Calculated properties

With HSE06 on r2SCAN geometries, we obtain for an O atom (bonded to 2 In, 1 Ga and 1 Zn; 2.33 Å from the defect) at an O vacancy (charge 0; the missing O was bonded to 2 In, 1 Ga and 1 Zn; nearest metals In at 2.0 Å, In at 2.1 Å, Ga at 2.4 Å, Zn at 2.4 Å and In at 3.2 Å) in a-InGaZnO$_4$ (remark: such values missed their lab check; a learned potential made the glass) a C_Q(¹⁷O) of -2.34 MHz.